Calculated properties

We ran DD-PBE0 on HSE06 geometries on a Fe_{Ga}-Vac_{N} pair in GaN (gallium(III) nitride) (charge +2, spin 2, about Cs symmetry, nucleus: Ga with 4 N at 1.94 to 1.96 Å, 3.2 Å from the atom with the most spin, mean of 2 alike) (remark: the isotropic part lacks core polarization) and found that its Fermi contact term for ⁶⁹Ga is 13.5 MHz and its ⁶⁹Ga anisotropic hyperfine parameter b (A∥ = a + 2b) is 1.40 MHz.